Calculated properties

PBEsol run on rhombohedral UB2C (R-3m) finished: theoretical band gap = 0.00 eV; vs expt.: band gap = 0 eV (β, rhombohedral, a metal, no gap)
r²SCAN run on hexagonal Mg4IrNiIn2 (P-6m2), lattice parameters set to Mg4IrPtIn2 values finished: electronic DOS in a window of about ±0.2 eV centered on the Fermi energy = 0.543 states/eV per atom, G_Hill = 27.96 GPa, aggregate Young's modulus Y (VRH) = 74.31 GPa, elastic tensor component C11 = 129.9 GPa, elastic tensor component C12 = 79.64 GPa, elastic tensor component C13 = 32.39 GPa